Task: estimate the HSE result for a (110) film of BAs (about 12 Å thick).
Answer: VBM depth below vacuum 5.53 eV